At the r2SCAN+rVV10 shifted to the HSE06 gap level, monoclinic C11H16NO5P (P21) shows a n (λ = 589 nm, E nearly ⊥ ab) of 1.62, a refractive index along the b axis at 589 nm of 1.69 and an index of refraction at 8° to the a-axis for a wavelength of 589 nm of 1.72.

At the r2SCAN shifted to the HSE06 gap level, tetragonal Dy4Si2O7S3 (I41/amd) shows an ordinary-ray index of refraction at a wavelength of 589 nm of 2.23 and a refractive index along the c axis at 589 nm of 2.24.

According to r2SCAN+rVV10 shifted to the HSE06 gap, orthorhombic Au(O2)F (C2221) has a refractive index along the a axis at 589 nm of 3.83, a refractive index along the b axis at 589 nm of 2.94 and a refractive index along the c axis at 589 nm of 3.26.

According to r2SCAN shifted to the HSE06 gap, orthorhombic perovskite NdRhO3 has a refractive index along the a axis at 589 nm of 3.04, a refractive index along the b axis at 589 nm of 2.87 and a refractive index along the c axis at 589 nm of 2.94.

At the r2SCAN shifted to the HSE06 gap level, monoclinic CaBi2RuO6 (C2) shows a refractive index along the b axis at 589 nm of 2.47, an index of refraction at 8° to the a-axis for a wavelength of 589 nm of 2.52 and a n (λ = 589 nm, E nearly ⊥ ab) of 2.80.

According to r2SCAN+rVV10 shifted to the HSE06 gap, triclinic C9H13N3O4 (P-1) has an index of refraction at 33° to the a-axis for a wavelength of 589 nm of 1.48, a principal refractive index at 589 nm (51° from b) of 1.81 and a n (λ = 589 nm, E at 29° to c) of 1.81.

At the r2SCAN shifted to the HSE06 gap level, trigonal Eu2H3Br (P-3m1) shows an ordinary-ray index of refraction at a wavelength of 589 nm of 2.75 and a refractive index along the c axis at 589 nm of 2.58.

According to r2SCAN+rVV10 shifted to the HSE06 gap, orthorhombic C12H8Br2FeN4 (Pnnm) has a refractive index along the a axis at 589 nm of 1.96, a refractive index along the b axis at 589 nm of 2.11 and a refractive index along the c axis at 589 nm of 1.64.

At the r2SCAN shifted to the HSE06 gap level, Li4B9S9 (P-1) shows a principal refractive index at 589 nm (35° from b) of 2.05, an index of refraction at 46° to the a-axis for a wavelength of 589 nm of 2.10 and an index of refraction at 45° to the a-axis for a wavelength of 589 nm of 2.14.

According to r2SCAN+rVV10 shifted to the HSE06 gap, trigonal NdSmGeI2 (P3m1) has an ordinary-ray index of refraction at a wavelength of 589 nm of 1.91 and a refractive index along the c axis at 589 nm of 3.22.

At the r2SCAN+U shifted to the HSE06 gap level, monoclinic V3(PO4)2 (P21/c) shows an index of refraction at 28° to the a-axis for a wavelength of 589 nm of 1.76, a n (λ = 589 nm, E at 27° to c) of 1.81 and a refractive index along the b axis at 589 nm of 1.82.

At the r2SCAN shifted to the HSE06 gap level, trigonal TbErCF2 (P3m1) shows an ordinary-ray index of refraction at a wavelength of 589 nm of 3.52 and a refractive index along the c axis at 589 nm of 2.53.

At the r2SCAN shifted to the HSE06 gap level, tetragonal NaBa2AgO4 (P4/mmm) shows an ordinary-ray index of refraction at a wavelength of 589 nm of 2.30 and a refractive index along the c axis at 589 nm of 1.92.

According to r2SCAN+rVV10 shifted to the HSE06 gap, orthorhombic GaCl2 (Pnna) has a refractive index along the a axis at 589 nm of 1.96, a refractive index along the b axis at 589 nm of 1.92 and a refractive index along the c axis at 589 nm of 1.92.

According to r2SCAN+rVV10 shifted to the HSE06 gap, rhombohedral Na6MoBr12 (R-3) has an ordinary-ray index of refraction at a wavelength of 589 nm of 0.54 and a refractive index along the c axis at 589 nm of 0.31.

According to r2SCAN shifted to the HSE06 gap, Ca3Tb2PuN6 (C2/m) has a refractive index along the b axis at 589 nm of 2.97, a n (λ = 589 nm, E nearly ⊥ ab) of 2.73 and an index of refraction at 9° to the a-axis for a wavelength of 589 nm of 3.00.

According to r2SCAN shifted to the HSE06 gap, orthorhombic Tm2S3 (Pnma) has a refractive index along the a axis at 589 nm of 2.90, a refractive index along the b axis at 589 nm of 2.87 and a refractive index along the c axis at 589 nm of 3.00.

According to r2SCAN+rVV10 shifted to the HSE06 gap, monoclinic UTe2Cl2 (C2/m) has a n (λ = 589 nm, E at 52° to c) of 2.11, a refractive index along the b axis at 589 nm of 2.59 and an index of refraction at 28° to the a-axis for a wavelength of 589 nm of 3.98.

According to r2SCAN+U shifted to the HSE06 gap, monoclinic KMn(HCO2)3 (C2/c) has an index of refraction at 33° to the a-axis for a wavelength of 589 nm of 1.51, a n (λ = 589 nm, E at 37° to c) of 1.60 and a refractive index along the b axis at 589 nm of 1.62.

According to r2SCAN+rVV10 shifted to the HSE06 gap, monoclinic Li2Tl2NpSe4 (C2/m) has a n (λ = 589 nm, E at 21° to c) of 2.93, a refractive index along the b axis at 589 nm of 3.05 and an index of refraction at 42° to the a-axis for a wavelength of 589 nm of 3.13.

According to r2SCAN shifted to the HSE06 gap, monoclinic Na3Ce2NpN6 (C2/m) has a refractive index at 589 nm normal to the ab plane of 2.37, a refractive index along the a axis at 589 nm of 3.05 and a refractive index along the b axis at 589 nm of 3.05.

According to r2SCAN shifted to the HSE06 gap, monoclinic CaCuV2O7 (P2/c) has a refractive index along the a axis at 589 nm of 1.87, a refractive index along the b axis at 589 nm of 2.08 and a refractive index along the c axis at 589 nm of 2.10.

At the r2SCAN shifted to the HSE06 gap level, monoclinic LaAsO3 (P21/m) shows a n (λ = 589 nm, E at 9° to c) of 2.12, a refractive index along the b axis at 589 nm of 2.15 and a principal refractive index at 589 nm (axis close to the bc-plane normal) of 2.17.

At the r2SCAN+U shifted to the HSE06 gap level, monoclinic MnCrO4 (C2/m) shows an index of refraction at 42° to the a-axis for a wavelength of 589 nm of 2.56, a refractive index along the b axis at 589 nm of 2.63 and a n (λ = 589 nm, E at 29° to c) of 2.85.